Computed values

w-GaN:Sc with Sc at 8.33% of cation sites, (0001) film biaxially strained by 0%, one Ga44Sc4N48 SQS, P reversal in 48 f.u., lowest path found, path unconstrained | r2SCAN+rVV10 (remark: not checked against measurements) | polarization reversal barrier: 109.8 meV per formula unit
w-GaN:La with La at 16.7% of cation sites, uniform switching path through layered-hexagonal, (0001) film, ε_biax = +2%, one quasirandom Ga40La8N48 cell | DFT (PBEsol) (remark: not checked against measurements) | polarization reversal barrier: 367.1 meV per formula unit | energy of the polarization-reversed state with respect to the starting state, for a fixed dopant arrangement: 6.1 meV per formula unit | ferroelectric polarization Ps along c, half of the total reversal 2P_s: 111.6 μC/cm²
(Mg, Ta)-codoped w-AlN with Mg on 25% and Ta on 12.5% of cation sites, no applied stress, one quasirandom Al30Mg12Ta6N48 supercell, single-domain homogeneous reversal by way of the h-BN-type structure | DFT (PBEsol) (remark: not checked against measurements) | polarization reversal barrier: 50.8 meV per formula unit | energy of the polarization-reversed state with respect to the starting state, for a fixed dopant arrangement: -0.4 meV per formula unit | ferroelectric polarization Ps along c, half of the total reversal 2P_s: 121.0 μC/cm²
(Mg, Ti)-codoped w-AlN with Mg on 8.33% and Ti on 8.33% of cation sites, (0001) film biaxially strained by 0%, one Al40Mg4Ti4N48 SQS, P reversal in 48 f.u., lowest path found, path unconstrained | r2SCAN+rVV10 (remark: not checked against measurements) | polarization reversal barrier: 79.9 meV per formula unit
HfO2 (Pca2₁), (001) film, ε_biax = -3%, homogeneous ferroelectric switching, layer-swapping path (polar to spacer, spacer to polar) | r2SCAN+rVV10 (remark: not checked against measurements) | polarization reversal barrier: 93.1 meV per formula unit | ferroelectric polarization Ps along c, half of the total reversal 2P_s: 63.7 μC/cm²
Hf0.5Zr0.5O2 (polar orthorhombic Pca2₁) doped with Mg on 3.12% of the cation sublattice and charge-balanced by vacancies on 1.56% of O sites, (001) thin film, in-plane biaxial strain -3%, one Zr16Hf15MgO63 quasirandom supercell, homogeneous ferroelectric switching along the polar/spacer layer-exchange path | DFT (LDA) (remark: not checked against measurements) | polarization reversal barrier: 58.6 meV per formula unit | energy of the polarization-reversed state with respect to the starting state, for a fixed dopant arrangement: 30.1 meV per formula unit | ferroelectric polarization Ps along c, half of the total reversal 2P_s: 59.9 μC/cm²
ZrO2 (polar orthorhombic, No. 29) doped with Sc on 12.5% of cation sites and F on 6.25% of anion sites, σ = 0, one Zr28Sc4O60F4 SQS supercell, coherent polarization reversal with polar/spacer layer exchange | DFT (r2SCAN) (remark: not checked against measurements) | polarization reversal barrier: 74.0 meV per formula unit | energy of the polarization-reversed state with respect to the starting state, for a fixed dopant arrangement: 56.4 meV per formula unit | ferroelectric polarization Ps along c, half of the total reversal 2P_s: 47.7 μC/cm²
wurtzite AlN with Nd on 8.33% of the cation sites, stress-free, one quasi-random Al44Nd4N48 cell, uniform polarization reversal through the layered hexagonal structure | DFT (r2SCAN) (remark: not checked against measurements) | polarization reversal barrier: 269.0 meV per formula unit | energy of the polarization-reversed state with respect to the starting state, for a fixed dopant arrangement: 1.0 meV per formula unit | ferroelectric polarization Ps along c, half of the total reversal 2P_s: 127.1 μC/cm²
polar orthorhombic (Pca21) ZrO2 with Si on 6.25% of the cation sites, (111) film at -1% biaxial strain, one quasi-random Zr30Si2O64 cell, uniform polarization reversal with oxygen crossing the cation planes, through Pbcm | r2SCAN+rVV10 (remark: not checked against measurements) | polarization reversal barrier: 147.6 meV per formula unit | energy of the polarization-reversed state with respect to the starting state, for a fixed dopant arrangement: -4.5 meV per formula unit | ferroelectric polarization Ps along c, half of the total reversal 2P_s: 79.2 μC/cm² | out-of-plane spontaneous polarization: 46.9 μC/cm²
HfO2 (polar orthorhombic Pca2₁) doped with Ca on 3.12% of the cation sublattice and charge-balanced by vacancies on 1.56% of O sites, (111) thin film, in-plane biaxial strain -3%, one Hf31CaO63 quasirandom supercell, homogeneous ferroelectric switching along the polar/spacer layer-exchange path | DFT (LDA) (remark: not checked against measurements) | polarization reversal barrier: 50.9 meV per formula unit | energy of the polarization-reversed state with respect to the starting state, for a fixed dopant arrangement: 37.5 meV per formula unit | ferroelectric polarization Ps along c, half of the total reversal 2P_s: 55.5 μC/cm²
polar Pca2₁ phase of HfO2 with 6.25 cat.% Ti, ε = -1% (biaxial), (111) film, Hf30Ti2O64 SQS supercell, uniform P reversal, oxygen moving across the cation planes via a Pbcm structure | r2SCAN+rVV10 (remark: not checked against measurements) | polarization reversal barrier: 145.4 meV per formula unit | energy of the polarization-reversed state with respect to the starting state, for a fixed dopant arrangement: -1.6 meV per formula unit | ferroelectric polarization Ps along c, half of the total reversal 2P_s: 67.3 μC/cm² | out-of-plane spontaneous polarization: 39.7 μC/cm²
wurtzite ZnO with Sr on 8.33% of the cation sites, stress-free, one quasi-random Zn44Sr4O48 cell, uniform polarization reversal through the layered hexagonal structure | HSE06 on r2SCAN+rVV10 geometries (remark: not checked against measurements) | polarization reversal barrier: 137.6 meV per formula unit
w-GaN:Sc with Sc at 50% of cation sites, (0001) film biaxially strained by +3%, one Ga24Sc24N48 SQS, P reversal in 48 f.u., lowest path found, path unconstrained | HSE06 on r2SCAN+rVV10 geometries (remark: not checked against measurements) | polarization reversal barrier: 32.8 meV per formula unit
polar orthorhombic (Pca21) ZrO2 with Y on 6.25% of the cation sites and compensating vacancies on 1.56% of the O sites, (111) film at -3% biaxial strain, one quasi-random Zr30Y2O63 cell, lowest unconstrained path found for polarization reversal in 32 formula units | HSE06 on r2SCAN+rVV10 geometries (remark: not checked against measurements; the path passes a structure below both polar states) | polarization reversal barrier: 13.5 meV per formula unit
polar Pca2₁ phase of HfO2 with 18.8 cat.% Ti, zero external stress, single Hf26Ti6O64 SQS cell, concerted ferroelectric switching via tetragonal geometry | DFT (r2SCAN) (remark: not checked against measurements; the tetragonal structure is distorted) | polarization reversal barrier: 51.5 meV per formula unit | energy of the polarization-reversed state with respect to the starting state, for a fixed dopant arrangement: -1.6 meV per formula unit | ferroelectric polarization Ps along c, half of the total reversal 2P_s: 47.5 μC/cm²
Gd,Ce-codoped polar orthorhombic (Pca2_1) Hf0.5Zr0.5O2 with Gd on 6.25% and Ce on 3.12% of the cation sites and compensating vacancies on 1.56% of the O sites, stress-free, single Zr15Hf14Gd2CeO63 special quasirandom structure, lowest-barrier path found without constraints for polarization reversal in 32 formula units | DFT (LDA) (remark: not checked against measurements) | polarization reversal barrier: 30.7 meV per formula unit
w-GaN:Sc with Sc at 33.3% of cation sites, filling adjacent (0001) cation layers successively, Ga32Sc16N48 cell relaxed to zero stress, P reversal in 48 f.u., lowest-energy path obtained with no constraints imposed | DFT (PBEsol) (remark: not checked against measurements) | polarization reversal barrier: 72.2 meV per formula unit
Pca21-phase HfO2 in which Zr fills adjacent cation planes normal to b in turn, on 75% of the cation sites, homogeneous switching via polar/spacer layer exchange, stress-free Zr24Hf8O64 cell | r2SCAN+rVV10 (remark: not checked against measurements; another path to the same state is lower) | polarization reversal barrier: 103.3 meV per formula unit
polar orthorhombic (Pca21) HfO2 with Fe on 18.8% of the cation sites and compensating vacancies on 4.69% of the O sites, stress-free, one quasi-random Hf26Fe6O61 cell, uniform polarization reversal with the polar and spacer layers swapping roles | HSE06 on r2SCAN+rVV10 geometries (remark: not checked against measurements; an electronic state is unsure) | polarization reversal barrier: 23.1 meV per formula unit
w-Al0.67Sc0.33N:La with La at 8.33% of cation sites, uniform switching path through layered-hexagonal, (0001) film, ε_biax = -1%, one quasirandom Al28Sc16La4N48 cell | DFT (r2SCAN) (remark: not checked against measurements) | polarization reversal barrier: 374.8 meV per formula unit | energy of the polarization-reversed state with respect to the starting state, for a fixed dopant arrangement: 11.0 meV per formula unit | ferroelectric polarization Ps along c, half of the total reversal 2P_s: 110.5 μC/cm²
polar orthorhombic (Pca21) ZrO2 with In on 3.12% of the cation sites and Nb on 3.12% of the cation sites, stress-free, one quasi-random Zr30InNbO64 cell, uniform polarization reversal through the tetragonal structure | DFT (LDA) (remark: not checked against measurements) | polarization reversal barrier: 37.8 meV per formula unit | energy of the polarization-reversed state with respect to the starting state, for a fixed dopant arrangement: -0.6 meV per formula unit | ferroelectric polarization Ps along c, half of the total reversal 2P_s: 56.4 μC/cm²
w-AlN:Sc with Sc at 50% of cation sites, filling adjacent (0001) cation layers successively, mechanically free, Al24Sc24N48 cell, homogeneous polarity inversion along the layered hexagonal pathway | HSE06 on r2SCAN+rVV10 geometries (remark: not checked against measurements) | polarization reversal barrier: 37.1 meV per formula unit
w-AlN:Gd with Gd at 16.7% of cation sites, (0001) film biaxially strained by +1%, one Al40Gd8N48 SQS, P reversal in 48 f.u., lowest path found, path unconstrained | DFT (r2SCAN) (remark: not checked against measurements) | polarization reversal barrier: 59.1 meV per formula unit
polar orthorhombic (Pca21) HfO2 with N on 6.25% of the anion sites and compensating vacancies on 3.12% of the O sites, stress-free, Hf32O58N4 cell, uniform polarization reversal with oxygen crossing the cation planes, through Pbcm | r2SCAN+rVV10 (remark: not checked against measurements) | polarization reversal barrier: 199.4 meV per formula unit | energy of the polarization-reversed state with respect to the starting state, for a fixed dopant arrangement: 19.0 meV per formula unit | ferroelectric polarization Ps along c, half of the total reversal 2P_s: 77.0 μC/cm²